Calculated properties

With LDA, we obtain for BaSnZrNbO6 [P4mm] a calculated bandgap energy of 0.00 eV. With WC, we obtain for rhombohedral AuFeC<sub>2</sub>O<sub>6</sub> [R-3, #148] (remark: not the ground state) a maximum local spin moment of 3.876 μB. With rev-vdW-DF2, we obtain for monoclinic ZnSnO<sub>2</sub> [P2<sub>1</sub>/m, #11] a ΔE<sub>f</sub> of -1.34 eV per atom. With vdW-DF2, we obtain for body-centered tetragonal ZnO (-2.25% [100] uniaxial strain) a calculated direct band gap of 0.995 eV. In the lab, unstrained ZnO (wurtzite, P63mc) shows a band gap of 3.2 eV. Calculations on tetragonal Al<sub>2</sub>Rh [P4/mmm, #123] with PBEsol yield an electronic DOS in a window of about ±0.2 eV centered on the Fermi energy of 0.415 states/eV per atom and an average electron speed at the Fermi level of 7.304 10⁵ m/s. With PBEsol, we obtain for a nanosheet of BiSbTe<sub>3</sub> (strained -0.5% along both in-plane axes) an E(ε) − E(0) of 0.385 meV atom⁻¹ and an avg. in-plane σ<sub>2D</sub> (tension > 0) of -0.380 N/m. With PBE, we obtain for tetragonal MgLu<sub>2</sub>O<sub>4</sub> [I4/mmm, #139] an average volume per atom of 11.9 Å³ per atom. With r2SCAN, we obtain for trigonal Au<sub>2</sub>In<sub>6</sub>Sn [P-3m1, #164] (biaxially strained by -2.4% in the (0001) plane) a mean in-plane normal stress in the tension-positive convention of -2.555 GPa. With rigid-ion Morse (force field), we obtain for orthorhombic MnZnO<sub>2</sub> [Pmc2<sub>1</sub>, #26] an average volume per atom of 12.7 Å³ per atom. With r2SCAN, we obtain for trigonal CdSnSb<sub>2</sub> [P3m1, #156] (uniaxial strain ∥ [0001]: +3%, transverse dimensions constant) an electronic DOS in a window of about ±0.2 eV centered on the Fermi energy of 0.241 states/eV per atom, an E(ε) − E(0) of 6.428 meV atom⁻¹ and an applied uniaxial stress (σ > 0 for tension) of 1.992 GPa. With PBEsol, we obtain for monoclinic Pd<sub>3</sub>PtGe<sub>2</sub>V<sub>2</sub> [Pm, #6] a ρ of 11.05 g/cm^3, an average distance from each atom to its closest neighbor of 2.594 Å, a lattice parameter a of 4.565 Å, a b-axis lattice constant of 4.405 Å, a c of 5.693 Å and a lattice angle β of the conventional cell of 91.02 deg. With PBE, we obtain for orthorhombic CoNiGeSi [Pmn2<sub>1</sub>, #31] (+1.2% [010] uniaxial strain) an average volume per atom of 12.8 Å³ per atom.